Computed values

Formula & Case & Method & Remark & Acid ionization constant (pK_a) at 25 °C \\
\hline
dissociation of [Ce(C2H4NO2)(H2O)7]²⁺ into [Ce(C2H4NO2)(OH)(H2O)5]⁺, H2O and H⁺ in water & ligand, in any protonation state: glycinate & PBE0-D3(BJ)/SMD//B3LYP-D4 with 12 explicit outer waters & the same calculation in ωB97M-V/SMD missed its lab check; the method's mean absolute error on like measurements is 2.2 log units & 6.2 \\
aqueous-phase deprotonation step [Cr(C2H5O7P2)(H2O)4] → [Cr(C2H4O7P2)(H2O)4]⁻ + H⁺ & ligand, in any protonation state: 1-hydroxyethane-1,1-diphosphonate & r2SCAN-D4/SMD//B3LYP-D4 with 12 explicit outer waters & the same calculation in ωB97M-V/SMD missed its lab check; the method's mean absolute error on like measurements is 2.6 log units & -0.7 \\
the aqueous equilibrium [TaF2(OH)3(H2O)] ⇌ [TaOF2(OH)2(H2O)]⁻ + H⁺ & - & PBE0-D3(BJ)/SMD//B3LYP-D4 with no outer waters and a literature proton hydration energy & the same calculation in ωB97M-V/SMD missed its lab check; the method's mean absolute error on like measurements is 4.1 log units & 4.3 \\
acid–base equilibrium [V(NH3)(H2O)5]³⁺ ⇌ H⁺ + [V(NH3)(OH)(H2O)4]²⁺ in aqueous medium & - & r2SCAN-D4/SMD//B3LYP-D4 with 12 explicit outer waters & the same calculation in ωB97M-V/SMD missed its lab check; the method's mean absolute error on like measurements is 2.6 log units & -2.0 \\
the aqueous equilibrium [Pd(C2HO4)(H2O)3]⁺ ⇌ [Pd(C2O4)(H2O)2] + H2O + H⁺ & ligand, in any protonation state: oxalate & PBE0-D3(BJ)/SMD//B3LYP-D4 with no outer waters and a literature proton hydration energy & the same calculation in ωB97M-V/SMD missed its lab check; the method's mean absolute error on like measurements is 4.1 log units & -6.8 \\
[Hg(C6H5N3)(H2O)5]²⁺ = [Hg(C6H5N3)(OH)(H2O)2]⁺ + 2 H2O + H⁺ (aqueous) & ligand, in any protonation state: benzotriazole & PBE0-D3(BJ)/SMD//B3LYP-D4 with no outer waters and a literature proton hydration energy & the same calculation in ωB97M-V/SMD missed its lab check; the method's mean absolute error on like measurements is 4.1 log units & -3.6 \\
acid–base equilibrium [Bi(C2H8N2)(H2O)5]³⁺ ⇌ H⁺ + [Bi(C2H8N2)(OH)(H2O)4]²⁺ in aqueous medium & ligand, in any protonation state: ethylenediamine & DLPNO-CCSD(T)/CBS//B3LYP-D4 plus ωB97M-V/SMD solvation with no outer waters and a literature proton hydration energy & the same calculation in ωB97M-V/SMD missed its lab check; the method's mean absolute error on like measurements is 4.4 log units & -1.5 \\
dissociation of [Bi(C2H3O2)(H2O)6]²⁺ into [Bi(C2H3O2)(OH)(H2O)4]⁺, H2O and H⁺ in water & ligand, in any protonation state: acetate & PBE0-D3(BJ)/SMD//B3LYP-D4 with 12 explicit outer waters & the same calculation in ωB97M-V/SMD missed its lab check; the method's mean absolute error on like measurements is 2.2 log units; a structure keeps a stray imaginary mode & 0.6 \\